First-principles data

According to DFT-r2SCAN, PrPaO4 (No. 141) (remark: with spin-orbit coupling) has an E_hull (compound itself excluded from the hull) of 31 meV/atom.